rev-vdW-DF2 gives Mo(321) with adsorbed CH3F a shortest bond from adsorbate F to surface Mo of 2.36 Å, a longest C-H bond length within the adsorbate of 1.10 Å and a C-F bond length within the adsorbate of 1.44 Å.